Computed values

Compound & Symmetry & Functional & Remark & Result \\
\hline
Zr$_{7}$O$_{11}$NF$_{9}$ & P3c1 & DFT-HSE06 & - & calculated minimum vertical gap between the valence and conduction bands 1.39 eV; density ρ 4.32 g cm⁻³; decomposition energy ΔE$_{d}$ (compound minus competing phases) 184 meV/atom \\
Ga$_{2}$MoAs$_{4}$ & P-6m2 & DFT-HSE06 & - & calculated minimum vertical gap between the valence and conduction bands 0.81 eV \\
Al$_{2}$BiAs & No. 122 & DFT-HSE06 & - & calculated minimum vertical gap between the valence and conduction bands 1.40 eV \\
VSrNaO$_{4}$ & Cmcm & DFT-HSE06 & - & calculated minimum vertical gap between the valence and conduction bands 5.29 eV \\
V$_{2}$AgO$_{5}$ & P2$_{1}$/c & r²SCAN+U & - & calculated minimum vertical gap between the valence and conduction bands 1.38 eV \\
AlCu$_{3}$O$_{6}$ & P-3m1 & DFT-r2SCAN & - & calculated minimum vertical gap between the valence and conduction bands 0.54 eV \\
Nd$_{2}$Tb$_{4}$O$_{10}$ & C2/m & DFT-r2SCAN & 4f levels left out & calculated minimum vertical gap between the valence and conduction bands 4.34 eV \\
Gd2SnO4 & P21/c & r²SCAN+rVV10 & - & calculated minimum vertical gap between the valence and conduction bands 2.04 eV \\
ZrRhAlO$_{5}$ & P2$_{1}$/c & DFT-r2SCAN & - & calculated minimum vertical gap between the valence and conduction bands 1.85 eV \\
RaRbAs & F-43m & DFT-HSE06 & - & calculated minimum vertical gap between the valence and conduction bands 1.81 eV \\
WO2 & Pbcn & r²SCAN+U & - & calculated minimum vertical gap between the valence and conduction bands 0.77 eV \\
Li2Sc3AsS4 & R-3m & DFT-HSE06 & - & calculated minimum vertical gap between the valence and conduction bands 2.03 eV \\